Calculated properties

| Formula | Functional | Remark | Energy change of the surface reaction, each species adsorbed on its own [eV] |
|---|---|---|---|
| decomposition of surface-bound CCHCHCHC to surface-bound CCHCCHC and hydrogen adatom on Ru(0001) | optB88-vdW//rev-vdW-DF2 | not checked against measurements | 0.70 |
| reaction Mo(PhMe)2* → Mo(PhMe)* + PhMe* on Mo(110) | optB88-vdW//rev-vdW-DF2 | this method puts whole depositions too far uphill | -3.19 |